crystal	symmetry	method	result
In5P4Sb	I-4m2	GW (G0W0 from r²SCAN)	computed smallest direct gap 0.713 eV
AgLiPd2Hf2	Amm2	r2SCAN	computed band gap 0.00 eV